Simulation summary

According to DFT-HSE06, a V_O–F complex near the SiO2/polar GaN interface (SiO2/GaN interface #1 (Ga-polar, (0001)), 0.7 Å on the amorphous SiO2 side) (remark: one site in one model; not checked against measurements) has a F binding energy, EF at the top of the GaN valence band, reference interstitial F 4.2 Å into amorphous SiO2, positive when bound of 3.66 eV.